Computed values

According to PET-OMat-S (machine-learned potential), MoW2TiSi8 in Cmmm has a G_VRH of 145.2 GPa, an isotropic Young's modulus in the Voigt–Reuss–Hill (VRH) scheme of 346.5 GPa, a νH of 0.193, a longitudinal acoustic velocity (polycrystalline average) of 7.178 km/s, an aggregate shear-wave velocity VS of 4.428 km/s and a θD from the mean sound velocity of 607.0 K.
At the evGW0@r2SCAN level, Cs2YSbTe4 in P2/m shows a computed smallest direct gap of 2.098 eV.